DFT results

K2NaThF8 (Pmmm) by r²SCAN → electron density of states mass 11 m_e, effective density of conduction states at 300 K 9e+20 per cm³, hole mass 8.8 m_e, hole density of states mass 6.8 m_e, effective density of valence states at 300 K 4.5e+20 per cm³, distance to the next valence band of its spin 0.03 eV
KAg2PSeS3 (Cm) by r²SCAN → electron density of states mass 0.25 m_e, effective density of conduction states at 300 K 3.1e+18 per cm³, distance to the next conduction band 1.68 eV, hole mass 0.59 m_e, hole density of states mass 0.57 m_e, effective density of valence states at 300 K 1.1e+19 per cm³
FrNiAsO4 (R-3, no. 148) by r2SCAN+U → electron density of states mass 0.38 m_e, effective density of conduction states at 300 K 5.9e+18 per cm³, distance to the next conduction band of its spin 0.76 eV, hole mass 16 m_e, hole density of states mass 14 m_e, effective density of valence states at 300 K 1.3e+21 per cm³
Na3NiPd3O8 (C2/m) by r2SCAN+U → electron density of states mass 2.0 m_e, effective density of conduction states at 300 K 7.2e+19 per cm³, distance to the next conduction band of its spin 0.03 eV, hole mass 3.1 m_e, hole density of states mass 4.7 m_e, effective density of valence states at 300 K 2.5e+20 per cm³